Q: What does DFT-HSE06 give for cubic caesium manganese bromide (CsMnBr₃) in Pm3̄m, No. 221 (remark: doubtful)?
A: The direction-averaged hole mass mh (harmonic mean) is 0.836 m_0.

Task: estimate the DFT-r2SCAN result for monoclinic Na₂InFeO₄ in P2/m, No. 10 (remark: doubtful).
Answer: direction-averaged hole mass mh (harmonic mean) 2.244 m_0

Task: estimate the DFT-r2SCAN result for monoclinic W₃CrO₁₂ in Cm, No. 8 (P = 20 GPa) (remark: doubtful).
Answer: direction-averaged hole mass mh (harmonic mean) 1.545 m_0

Q: What does r²SCAN+D3(BJ) give for triclinic C₁₆H₁₁ClO in P1, No. 1 ((001) plane strained biaxially by +0.5%)?
A: The direction-averaged hole mass mh (harmonic mean) is 2.676 m_0, the E_strained − E_unstrained is 0.026 meV/atom and the avg. in-plane stress (+ = tension) is 0.102 GPa.

Task: estimate the HLE16 result for monoclinic Ba₂BiTaO₆ in C2/m, No. 12 ((010) plane strained biaxially by -3%).
Answer: direction-averaged hole mass mh (harmonic mean) 0.435 m_0

Task: estimate the r²SCAN+D3(BJ) result for monoclinic Al₂Te₂ClBr in Cm, No. 8.
Answer: direction-averaged hole mass mh (harmonic mean) 0.467 m_0

Q: What does AM05 give for Na2ZnSnSe4 in I-42m?
A: The direction-averaged hole mass mh (harmonic mean) is 0.601 m_0.

Task: estimate the PBEsol+D3 result for trigonal magnesium orthogermanate (Mg₂GeO₄) in P3̄m1, No. 164.
Answer: direction-averaged hole mass mh (harmonic mean) 4.806 m_0

Task: estimate the DFT-r2SCAN result for rhombohedral K₅CuAs₂ in R3̄m, No. 166 (remark: doubtful).
Answer: direction-averaged hole mass mh (harmonic mean) 1.476 m_0

Task: estimate the DFT-PBEsol result for InAl4AsSb4 in Imm2.
Answer: direction-averaged hole mass mh (harmonic mean) 0.155 m_0

Task: estimate the rVV10 result for FeN3O3Br in P63mc (remark: doubtful).
Answer: direction-averaged hole mass mh (harmonic mean) 3.829 m_0

Q: What does DFT (LDA) give for tetragonal ordered Mg₀.₅Zn₀.₅O in I4̄2d, No. 122 (+1.5% biaxial strain parallel to (001), zero out-of-plane strain)?
A: The direction-averaged hole mass mh (harmonic mean) is 0.956 m_0, the E_strained − E_unstrained is 4.541 meV/atom and the avg. in-plane stress (+ = tension) is 4.089 GPa.